Simulation summary

1. zinc-blende InP (#216), niobium substituting for indium, net spin 1 μB at charge +1 and 2 μB at charge 0: hybrid DFT (HSE06) (remark: such values missed their lab check) emission FWHM at 0 K for electron capture in charge state +1 0.14 eV, emission linewidth at 0 K for hole capture by the 0 charge state 0.14 eV
2. aqueous [Hf(H3SiO4)2(OH)4]²⁻, octahedral, singlet, ligand bound by 2 O, protonated at O ×6; ligand, in any protonation state: silicate: ωB97M-V/SMD//B3LYP-D4 with 12 explicit outer waters total intrinsic atomic orbital (IAO) charge on the outer waters -0.46 e
3. gaseous Sb(NMe2)3, name: tris(dimethylamido)antimony: binary-encounter-Bethe (BEB) theory on G0W0 levels//ωB97X-D3(BJ) (remark: not checked against measurements) incident electron energy at maximum ionization cross section 70 eV
4. monoclinic HfO2(-111), OH-terminated with 2.3 terminal and 2.3 bridging groups per nm², where F substitutes for OH at 3.1 per nm², recoil ejection of HfF from the surface, kick along the outward normal to the group HfF as a whole with ligands that it shared with its neighbours, which has 6 Hf-O and 1 F-Hf bonds to the surface and whose Hf lies 2.66 Å below the highest atom, 1.31 nm² cell at 0 K, one trajectory after a recoil of 22.49 eV: r2SCAN molecular dynamics (remark: may be off, as the trajectory didn't conserve energy well) increase in potential energy at t = 11.8 fs 1.96 eV, increase in potential energy at t = 23.8 fs 4.16 eV, increase in potential energy at t = 35.8 fs 6.06 eV, increase in potential energy at t = 49.3 fs 7.86 eV, increase in potential energy at t = 65.8 fs 10.16 eV, increase in potential energy at t = 82.3 fs 11.38 eV
5. SiO2/strained-Si0.75Ge0.25(110) (in-plane lattice constant of Si), O atom (bonded to 2 Si at 1.62 Å with an angle of 138°; 2.2 Å from the defect's centre; 1.8 Å into the amorphous SiO2 from the interface) at a Si dangling bond (backed by two O and one Si) with added Cl (charge 0; 1.8 Å into the amorphous SiO2 from the interface) in a stack: r2SCAN ΔSCF on HSE06 geometries (remark: atoms' shifts narrowly missed their lab check; one small model of the interface) O 1s core-level shift (CLS) referenced to the same atom in the defect-free cell 0.19 eV
6. reaction HI* → H* + I* on Rh(111) precovered with 2.5 Me-amd per nm², 1.57 nm² cell, Me-amd: N,N'-dimethylacetamidinate: RPBE//rev-vdW-DF2 (remark: any barrier to entering the layer is left out; the saddle is mainly another motion than the bond's breaking) transition-state energy relative to the gas-phase reactant 0.35 eV
7. hexagonal GeO2, nitrogen substituting for oxygen, net spin 2 μB at charge +1 and 1 μB at charge 0: DFT (r2SCAN) (remark: the same atoms are lower as another defect; this method missed its lab check) (0/+) level relative to the valence band maximum 0.59 eV, (0/+) level's depth below the conduction band minimum 3.63 eV
8. surface reaction SiH3N(CH3)2_ad → SiH2N(CH3)2_ad + H_ad on Si-terminated WSi2(112) (tetragonal phase) in the presence of 14.5 coadsorbed F per nm², 1.24 nm² cell: RPBE//rev-vdW-DF2 (remark: the surface itself rearranges; the layer rearranges into a higher form than its reference, and a lower one may exist; the layer has a lower arrangement that the search missed; may include a further rebuilding of the surface; the reactant is unbound in this method, so this means little) E_TS − E_IS, with the adsorbed reactant as initial state 1.22 eV
9. intermediate state in Ge-O bond cleavage by HF(aq) in GeO2 modeled as the cluster Ge(OH)3-OGe(OH)3, no further explicit waters, etchant at 1 mol/L, associative path; at this point: adduct: ωB97M-V/SMD//B3LYP-D4 Wiberg bond order (WBO) of the germanium–oxygen bond to the leaving group 0.71, charge of the central Ge in Knizia's intrinsic atomic orbital scheme 1.79 e, q_IAO(leaving O) -0.94 e, Ge-F Wiberg bond order (new bond) 0.54
10. gaseous LaCl3(thf)⁻, doublet, anion of: trichloro(tetrahydrofuran)lanthanum: ωB97X-D3(BJ) zero-point energy correction 3.318 eV
11. an SnS-type monolayer of SnGeSeTe (Ge and Se above, Sn and Te below), relaxed from a polar start: r2SCAN+rVV10 (remark: not checked against measurements; another form is lower than the polar one) Sn–Se distance, CN(Sn) = 5 2.69 angstrom, minimum bond length d(Sn–Te) for Sn in 5-fold coordination 2.95 angstrom, longest Sn–Te bond length (5-fold coordinated Sn) 3.38 angstrom, minimum bond length d(Ge–Se) for Ge in 5-fold coordination 2.65 angstrom, longest Ge–Se bond length (5-fold coordinated Ge) 3.74 angstrom, Ge–Te distance, CN(Ge) = 5 2.73 angstrom
12. AlN(0001), with OH on three in four of the top Al atoms and H2O on the rest, surface Al atom (bonded to 3 N, and to O of the adsorbate; 1.8 Å below the adsorbate-free surface's top heavy atom) beside reacted acetic acid (split into C2H3O2 (on Al) and H (on O)), coverage 1.00 per nm²: r2SCAN ΔSCF on r2SCAN+rVV10 geometries (remark: its lab check passed, but had no case like this; the slab has an unscreened polarization field; the surface is metastable, as it has a lower form; the slab's own field lowers the top's lines by roughly 0.55 eV against the substrate's; its calibration, in a metal, may not carry over; other products may be lower) Al 2p3/2 binding energy (referenced to the vacuum level of the adsorbate-free surface, calibrated to one measured line) 78.70 eV
13. solid Ta(iPr-guan)(C5Me5)(NtBu), molecular crystal, space group P21/c, 4 formula units per primitive cell: r2SCAN+rVV10//rev-vdW-DF2 (remark: the same calculation in rev-vdW-DF2 missed its lab check on differences between like compounds) electronic energy change on sublimation (no vibrational terms) 141.6 kJ mol⁻¹, Δ_subH at 298 K (approximated by static Δ_subE − 2RT) 136.7 kJ mol⁻¹
14. I-adsorbed Si(100) (θ = 6.8 I/nm², clean starting surface: p(2×2), buckled dimers), reaction 1/2 I2(g) → I(surface), 1.18 nm² cell: rev-vdW-DF2//r2SCAN+rVV10 (remark: r2SCAN+rVV10 missed its lab check on metals) average reaction energy from zero to this coverage -1.75 eV, mean ΔE_rxn from 5.1 nm⁻² up to this coverage -1.56 eV
15. gaseous MnCp(CO)(NH3), name: ammine(carbonyl)(cyclopentadienyl)manganese: ωB97X-D3(BJ) (remark: a ground state's spin is unsure) Hirshfeld spin density on the CO ligand -0.15, net Hirshfeld spin of the NH3 fragment 0.03
16. clean Si(001)-2x1 with its in-plane lattice constant changed by +3.0%, reaction In (second layer) + Si (top layer) → In (top layer) + Si (second layer) (direct exchange between the top two layers; the two bonded atoms swap places directly, with no adatom or vacancy to help), 2.51 nm² cell: r2SCAN+rVV10 (remark: a bare dimer is flat rather than buckled in some state; on this stretched face a flat dimer may be lower) zero-point correction to ΔE_rxn 0.01 eV
17. polar Pca2₁ phase of Hf0.5Zr0.5O2 with 6.25 cat.% Ca and compensating vacancies on 3.12% of O sites, (111) film at -2% biaxial strain, one quasi-random Hf15Zr15Ca2O62 cell, uniform polarization reversal with oxygen crossing the cation planes, through Pbcm: DFT (r2SCAN) (remark: not checked against measurements) ferroelectric switching barrier 137.5 meV per formula unit, energy of the switched state relative to the initial state, with the dopant sites unchanged 2.9 meV per formula unit, ½ΔP on switching, c-axis component 64.5 μC cm⁻²
18. Zn2SiO4 in non-crystalline form, reaction Zn-O + H2 → Zn-H + H-O of one molecule with one Zn-O bond, at one 2.07 Å bond picked as typical, with the attacked Zn bonded to 5 O, and the leaving O to 1 Si and 3 Zn at angles of 96°, 117° and 121° to the bond: PBE0-D3(BJ) on r2SCAN+rVV10 geometries (remark: not checked against measurements; a learned potential made the glass; the search is unsure in glasses with a metal) encounter complex energy relative to the infinitely separated molecule and glass 0.76 eV
19. bare CaO(100), top Ca atom (originally bonded to 5 O) carrying 2 Cl and 2 py (the surface has 2 H on its O atoms; py = pyridine), 1.37 nm² cell: r2SCAN+rVV10 (remark: a state may be metastable; crowded by its periodic images) Bader charge of the Ca atom 1.55 e, Σq_Bader over the ligands -1.71 e, distance the Ca atom is displaced outwards 2.38 angstrom, minimum Ca-surface bond length 2.16 angstrom, no. of Ca-surface bonds left 1
20. reaction Co(acac)2* → Co(CH3C(O)CHC(CH2)O)(acac)* + H* on Si-terminated CoSi2(111) precovered with 2.7 acac per nm², 1.49 nm² cell, acac: acetylacetonate: r2SCAN+rVV10//rev-vdW-DF2 (remark: the same calculation in rev-vdW-DF2 missed its lab check on clean surfaces' barriers; an adsorbed state may be short-lived; the barrier may be far too high, as the path may not begin at the reactant's lowest pose; the surface itself rearranges; the layer rearranges into a higher form than its reference, and a lower one may exist; the search may have missed a lower arrangement of the layer; may be bound too weakly, as this method favours another spin) E_TS − E_IS, with the adsorbed reactant as initial state 1.90 eV
21. Li_i in amorphous Cu50Zr50, relaxed from the largest voids, mean over sites: DFT (r2SCAN) (remark: not checked against measurements; a learned potential made the glass) incorporation energy with respect to bulk Li 0.73 eV, solution energy at the easiest hop's saddle against bulk Li 1.43 eV
22. buckled-dimer Si0.5Ge0.5(100)p(2×2) surface without adsorbates, C atom (bonded to 2 H, C and Zn; one of 2 alike) of intact adsorbed ZnEt2, coverage 0.82 per nm²: PBEsol ΔSCF on r2SCAN+rVV10 geometries (remark: not checked against measurements; one random arrangement of the alloy; at best metastable, as a reacted form is lower) C 1s binding energy shift referenced to C bonded to 2 H, C and Zn in gaseous diethylzinc -1.67 eV
23. single vanadium atom on the (111) face of nickel: transition-state theory on r2SCAN+rVV10 with RPBE's prefactor (remark: this method missed its lab check on barriers; functionals disagree on its spin; only a scale, as the barrier is under 3 kT) hopping rate per path in the easiest direction at 25 °C 1.4e+11 s⁻¹, hopping rate per path in the easiest direction at 100 °C 2.6e+11 s⁻¹, hopping rate per path in the easiest direction at 250 °C 5e+11 s⁻¹, hopping rate per path in the easiest direction at 400 °C 7.2e+11 s⁻¹
24. amorphous Ga-Zn oxide (Ga:Zn = 1:1), O atom (bonded to 2 Ga and 1 Zn at 1.83 to 1.95 Å), defect-free, quenched sample 8: HSE06 on r2SCAN geometries (remark: such values missed their lab check; a learned potential made the glass) ¹⁷O quadrupolar coupling constant C_Q 5.80 MHz
25. amorphous HfO2/monolayer MoS2 stack, Hf atom (bonded to 5 O at 1.94 to 2.55 Å and 1 S at 2.92 Å; 2.0 Å from the defect's centre; 1.4 Å into the amorphous HfO2 from the interface) at an O dangling bond (backed by two Hf) (charge -1; 1.2 Å into the amorphous HfO2 from the interface) in a stack: r2SCAN ΔSCF on HSE06+D3(BJ) geometries (remark: atoms' shifts narrowly missed their lab check; one small model of the interface; the frozen core made Hf's shifts 21% too large in test molecules) Hf 4f core-level shift (CLS) referenced to the same atom in the defect-free cell -0.68 eV
26. amorphous phase of In-Ga-Zn-O with 2:1:3 cation stoichiometry, O atom (bonded to 2 In and 2 Zn at 1.98 to 2.13 Å), defect-free, quenched sample 6: DFT (r2SCAN) (remark: such values missed their lab check; a learned potential made the glass) ¹⁷O quadrupolar coupling constant C_Q -2.94 MHz, EFG tensor asymmetry 0.26
27. transition state of the gas-phase protolysis ScCp2Cl + CH3OH → Sc(CH3O)CpCl + CpH, singlet path: ωB97X-D3(BJ) r(H–C) for the bond being formed 1.30 angstrom, H–C Mayer bond order (forming bond) 0.54
28. Si2N2O (Cmc21), Co on Si's site, charge +1, spin 3, about C1 symmetry, nucleus: N with 2 Si at 1.72 to 1.73 Å and 1 Co at 1.80 Å, 1.8 Å from the atom with the most spin: hybrid DFT (HSE06) ¹⁴N isotropic hyperfine coupling constant 5.95 MHz, ¹⁴N anisotropic hyperfine constant b (A∥ = a + 2b) 1.89 MHz, C_Q(¹⁴N) -0.65 MHz, asymmetry parameter of the electric-field-gradient (EFG) tensor 0.61, net unpaired spin inside the atomic Voronoi polyhedron 0.468 electrons, N_s↑ − N_s↓ in the atom's PAW sphere 0.017 electrons
29. As2Se3 in non-crystalline form, one NH3 molecule: PBE0-D3(BJ) on r2SCAN+rVV10 geometries (remark: not checked against measurements; a learned potential made the glass; in some cells one of the path's saddles is unconfirmed, so the barrier may be too low, or a lower path may be missing, or counted from a lower form of the glass) migration barrier from the lowest-energy site to the highest saddle point on the most favorable path through the glass, median across 5 simulation cells 1.09 eV
30. HfZrO4 (hafnium zirconium oxide) (#7), carbon substituting for oxygen neighboring fluorine substituting for oxygen, polar orthorhombic phase, Hf and Zr in alternate (001) planes, charge 0, spin 1/2, on the O site with 1 Hf and 2 Zr at a mean 2.11 Å and the O site with 2 Hf and 2 Zr at a mean 2.19 Å, about C1 symmetry, nucleus: Hf with 6 O at 2.07 to 2.31 Å and 1 C at 2.26 Å, 2.26 Å from the atom with the most spin: hybrid DFT (HSE06) (remark: this charge is never the stable one; the isotropic part lacks core polarization) ¹⁷⁷Hf Fermi contact hyperfine interaction 82.3 MHz, ¹⁷⁷Hf dipolar HFC A_dip (A∥ = A_iso + 2A_dip) 12.9 MHz
31. stepped (000-1) surface of 4H-SiC (bilayer step height), all other surface sites capped by H, reaction H(g) + F* → HF(g) (abstraction by a radical) at a surface Si atom at a step's edge, a neighbouring Si bears H, 2.62 nm² cell: ωB97M-V//r2SCAN+rVV10 with a CCSD(T) cluster correction (remark: not checked against measurements) E_ads before reaction (negative = bound) 0.01 eV, reaction energy from separated reactants to separated products 0.80 eV, energy of the adsorbed products relative to the separated reactants, before desorption 0.48 eV, desorption energy of the gaseous product 0.32 eV
32. thermal ALD of ZrAl3 on Al-terminated D023-ZrAl3(110) from ZrBr4, then Al(CH3)3, then H2, doses: 10 Pa for 2 s then 100 Pa for 10 s then 100 Pa for 10 s, with 5 s purges: a mean-field microkinetic model on rev-vdW-DF2 (worse than guessing on published processes) (remark: this model missed its lab check; saturation is unsure, as dense layers rebuild the surface; no growth of ZrAl3, with solid ZrC favoured; that may be false, as this functional puts deposition too far uphill; not yet steady) net GPC (Al, 100 °C) 0.050 atoms/nm², net GPC (Zr, 100 °C) 0.067 atoms/nm²